When monoclinic La2Ir2Be (C2/c) is calculated with r²SCAN, the density is 10.67 g/cm³, the energy above competing phases is 58 meV/atom, the cohesive energy is 5.84 eV/atom and the states at Fermi level is 0.55 per eV per atom.
We ran r2SCAN+U on the (10-14) surface of rhombohedral MgNiO2 (R-3m) and found that its ionization energy is 5.0 eV.
We ran r2SCAN+rVV10 on rhombohedral Pb4Bi2S7 (R-3m) and found that its volume is 26 Å³/atom.
When Gd2Mo3O12 (C2/c) is calculated with r2SCAN+U, the density is 5.63 g/cm³ and the energy above competing phases is -20 meV/atom. Experimentally, Gd2Mo3O12 (phase not stated) has a density of 4.58 g/cm³ (single crystal).
We ran r²SCAN on tetragonal TiMoAl6 (P4/mmm) and found that its net magnetic moment is 0.0 μB/atom.
When the (60-1) surface of monoclinic Ba19In9N9 (C2/m) is calculated with r2SCAN+rVV10, the surface energy is 0.7 J/m2.
We ran PBEsol on monoclinic Hf2NbC2 (C2/c) and found that its shear modulus is 131 GPa and its Young's modulus is 322 GPa.
When orthorhombic CuAsSe (Pbcn) is calculated with r²SCAN, the net magnetic moment is 0.0 μB/atom.
We ran HSE06 on hexagonal TlSb (P63mc) and found that its calculated band gap is 0.0 eV.
We ran r²SCAN on beta-Ta2H and found that its bulk modulus is 214 GPa.
We ran r2SCAN+rVV10 on triclinic C5H8O5N2 (P-1) and found that its formation energy is -0.7 eV/atom.
When monoclinic Rb6AlSb3 (P21/m) is calculated with G0W0 from r2SCAN (with r2SCAN's spin-orbit coupling added), the calculated least direct gap by G0W0 with spin-orbit coupling is 1.43 eV and the calculated excess of the least direct gap over the band gap by G0W0 with spin-orbit coupling is 0.10 eV.